Calculated properties

Task: estimate the r2SCAN result for InMg<sub>3</sub> (Pmmm, #47).
Answer: intraband plasma frequency 7.61 eV, Fermi velocity v<sub>F</sub> (rms) 11.8 ×10⁵ m/s, resistivity–mean free path product (ρλ) 10.5 ×10⁻¹⁶ Ω m², plasma frequency along the direction where it is lowest 7.29 eV, highest plasma frequency ω<sub>p</sub> in any direction 7.84 eV and product of resistivity and electron mean free path along the most favourable axis 10.1 ×10⁻¹⁶ Ω m²

Task: estimate the r2SCAN result for Rh<sub>2</sub>Sn<sub>4</sub>Sr<sub>3</sub> (C2/m, #12).
Answer: DOS at E<sub>F</sub> with SOC 0.56 per eV per atom

Q: What does r2SCAN give for Ba2MoO3F4 (Cc)?
A: The per-atom electron population of the occupied Ba(5p) states is 5.9, the VBM-referenced center of mass of the occupied Ba 5p partial DOS is -8.98 eV, the per-atom electron population of the occupied Mo(4d) states is 3.3, the VBM-referenced center of mass of the occupied Mo 4d partial DOS is -3.61 eV, the per-atom electron population of the occupied O(2p) states is 4.8 and the VBM-referenced center of mass of the occupied O 2p partial DOS is -1.76 eV.

Q: What does r2SCAN+rVV10 give for Cs3TlCu2Br8 (P-3m1)?
A: The conduction-band density-of-states effective mass is 0.76 m0, the CB effective density of states at room temperature is 1.7e+19 cm⁻³, the spacing of the two lowest CBs is 3.64 eV, the hole effective mass is 5.8 m0, the effective hole mass for density of states calculations is 9.7 m0 and the valence band effective density of states N<sub>v</sub> at room temperature is 7.5e+20 cm⁻³.

Q: What does r2SCAN give for KNaO<sub>4</sub>S (P-3m1, #164)?
A: The mean Bader effective charge Q<sub>B</sub> of K is 0.87 e, the mean Bader effective charge Q<sub>B</sub> of Na is 0.92 e, the mean Bader effective charge Q<sub>B</sub> of S is 4.06 e and the mean Bader effective charge Q<sub>B</sub> of O is -1.46 e.

Q: What does r2SCAN give for HfP<sub>4</sub>V<sub>6</sub> (P-6m2, #187)?
A: The volume is 14 Å^3/atom.

Task: estimate the r2SCAN result for Ni<sub>3</sub>S<sub>2</sub>Sb<sub>2</sub> (C2/m, #12).
Answer: per-atom electron population of the occupied S(3p) states 4.6 and S 3p-band center vs. E<sub>F</sub> (occupied states) -4.36 eV

Q: What does r2SCAN give for Pt<sub>5</sub>SbZr (P4/mmm, #123)?
A: The nearest-neighbour Pt–Sb distance is 2.72 Å, the nearest-neighbour spacing d(Pt–Pt) is 2.83 Å and the nearest-neighbour Zr–Pt distance is 2.83 Å.

Task: estimate the r2SCAN result for CdIrO<sub>6</sub>Te (P-31c, #163).
Answer: average spin moment per Ir atom including induced moments 1 Bohr magnetons

Q: What does r2SCAN give for Ga<sub>9</sub>Pt<sub>2</sub>Y<sub>3</sub> (Immm, #71)?
A: The formation enthalpy is -0.8 eV per atom.

Task: estimate the r2SCAN+rVV10 result for AgCl<sub>6</sub>Na<sub>2</sub>Tl (R3, #146).
Answer: formation enthalpy -1.4 eV per atom

Q: What does r2SCAN give for KTiS2 (R3m)?
A: The shear elastic modulus is 36.8 GPa, the Young's modulus (Y) is 91.3 GPa, the Poisson's ratio ν is 0.24, the volumetric mass density is 2.98 g/cm3, the bulk modulus (K) is 58.2 GPa and the universal anisotropic index is 0.07.

Task: estimate the r2SCAN result for Na2Mg2O3 (P21/c).
Answer: absolute value of eQV_zz/h at the magnesium nucleus 8.36 MHz and frequency of the uppermost Mg NQR line 2.41 MHz

Q: What does r2SCAN+rVV10 give for Bi<sub>4</sub>GaIn<sub>6</sub> (P-6m2, #187)?
A: The mean atoms-in-molecules (AIM) basin volume for In is 26.7 Å³, the mean atoms-in-molecules (AIM) basin volume for Ga is 22.7 Å³ and the mean atoms-in-molecules (AIM) basin volume for Bi is 33.8 Å³.

Q: What does r2SCAN give for Ga<sub>6</sub>Ge<sub>5</sub> (R-3c, #167)?
A: The imaginary dielectric function ε<sub>2</sub> (interband only) at 3 eV is 29 and the imaginary dielectric function ε<sub>2</sub> (interband only) at 5 eV is 6.9.

Q: What does r2SCAN give for CoCuFe<sub>2</sub>N (P4/mmm, #123)?
A: The spontaneous magnetization is 1.52 T and the DOS spin polarization at E<sub>F</sub> is -79 %.